First-principles data

When V$_{3}$Mn$_{4}$Ge [R-3m, No. 166] is calculated with MS-PBEl (remark: doubtful), the net magnetic moment μ is 0.63 μ_B/atom.

When Ta$_{2}$V$_{2}$CrRh [Cm, No. 8] is calculated with HSE06 (remark: doubtful: it includes the strain energy of another functional's geometry), the total-energy difference E − E(ordered Amm2) is 18.51 meV atom⁻¹.